With transition-state theory on ωB97M-V//r2SCAN+rVV10, we obtain for the reaction O-HfCl3* + Me2NNH2 → O-HfCl2(NHNMe2)* + HCl (co-reactant's ligand exchange; following O-H* + HfCl4 → O-HfCl3* + HCl; the grafted Hf is bonded to one O and one OH of the surface) on α-cristobalite SiO2(101) with 4.9 single silanols per nm² (1.63 nm² cell) (remark: r2SCAN+rVV10 missed its lab check on barriers; a barrierless path may exist; a lower path may exist; the products lie above the transition state; the saddle may be that of another motion) a log10 of the surface reaction rate constant in s⁻¹, starting from the adsorbed state, at 400 °C of 7.1.
Calculations on the reaction SiH3CH3(g) → SiH2CH3* + H* (dissociative adsorption) at the two atoms of the upper terrace's last dimer (bare Si and bare Si) on otherwise H-covered Si(001)-(2×1) with SB steps (rebonded) (4.73 nm² slab cell) with transition-state theory on HSE06-D3(BJ)//r2SCAN+rVV10 with a ωB97M-V cluster correction (remark: r2SCAN+rVV10 missed its lab check on barriers) yield a log10 of the surface reaction rate constant in s⁻¹, starting from the adsorbed state, at 800 °C of 10.8 and a log10 of the surface reaction rate constant in s⁻¹, starting from the adsorbed state, at 1000 °C of 11.0.